DFT results

CuNiSb₂ (space group P3̄m1) by HSE06 (remark: without LO-TO splitting) => highest-frequency Γ mode without LO–TO splitting 223 cm⁻¹